Calculated properties

Crystal & System & Functional & Remark & NQCC C_Q for ¹⁷O [MHz] & η$_Q$ \\
\hline
low-density a-InGaZnO$_4$ model with ρ = 5.24 g·cm⁻³ & O atom (of a hydroxyl; neighbours Ga at 1.96 Å (which has 4 O), Zn at 2.04 Å (5 O), In at 2.52 Å (6 O); H at 0.984 Å; 0.98 Å from the defect) at interstitial H (charge +1; as a hydroxyl; nearest metals Ga at 2.4 Å, Zn at 2.5 Å, In at 2.9 Å, Zn at 2.9 Å and Zn at 3.0 Å) & LAK on r2SCAN geometries & such values missed their lab check; a learned potential made the glass; includes a lasting rearrangement of the glass & -5.43 & 0.62 \\